Computed values

At the DFT (LDA) level, SiGeO4 [Pnc2] (remark: doubtful: it includes the strain energy of another functional's geometry) shows a formation energy referenced to the Pbcn phases of GeO2 and SiO2 of 22.85 meV atom⁻¹.